Simulation summary

Within HSE06//r2SCAN+rVV10, initially bare monoclinic ZrO2(-111), after adsorbing 10.5 HBr per nm² (1.33 nm² cell) (remark: a rebuilt layer, which a real surface needn't reach) is found to have an E_VBM − E_vac for the upper half of the slab of -6.58 eV and an E_CBM − E_vac for the slab's top half of -3.24 eV.